DFT results

Formula, Space group, Method, Atomic volume [Å³/atom]
TaNbAs₂O₁₀, P4mm, DFT-LDA, 12.5